Computed values

[DFT-HSE06] Cl2I4Rb2Zr in C2/m, Nb replacing Zr, sublattice concentration 1/4: substitution energy E_sub = 2.64 eV